crystal	theory	base-10 logarithm of the hole concentration per cm³	log10 of the solid solubility limit in atoms/cm³	μ − μ_sat [eV]
3C-SiC, doped with 10^18.9 cm⁻³ Al, grown at 1800 °C with anion share 0.8	r2SCAN	18.75	20.30	-0.858